Simulation summary

compound; symmetry; case; theory; remark; result
In1 Li1 Se2; R-3m; -; r2SCAN+rVV10; -; enthalpy of formation -0.99 eV per atom
SiNI; Pca21; -; r2SCAN+rVV10; -; total magnetic moment per atom 0.00 μB/atom
Bi1 Ca2; I4/mmm; -; r2SCAN+rVV10; -; "ρ 4.91 g/cm³; energy above the lowest-energy combination of other phases -6 meV per atom; cohesive energy of the solid 3.26 eV per atom"
Ca3 Mg1 Si2; Pmn2₁; -; r2SCAN+rVV10; -; total magnetic moment per atom 0.00 μB/atom
Br2 Nb1 O1; C2; gap: HSE06, wavelength: 589, thickness: 500; r2SCAN with independent particles and HSE06's gap; -; high-frequency dielectric constant ε∞ in the independent-particle approximation 5.69
B1 Cl4 Na1; I4₁/a; -; r2SCAN+rVV10; -; enthalpy of formation -1.44 eV per atom
Nb1 Nd3 O7; Cmc2₁; -; r²SCAN; 4f levels left out; theoretical Eg 3.45 eV
Hg2Si2O5; P1; -; HSE06; -; enthalpy of formation -2.02 eV per atom